First-principles data

Pca2_1 HfO2 (100) slab in vacuum (6 cation layers), c-polar, clean 1×2 slab cell, 1 Si substituting Hf per 51 Å² cell, dopants in the top cation layer
functional: r2SCAN on r2SCAN+rVV10 geometries
remark: the same calculation in r2SCAN+rVV10 missed its lab check; the doped film is only metastable; includes the doped film's leaving its phase with the dopants in the middle
segregation energy from the film's middle (negative if favorable): -0.186 eV per Si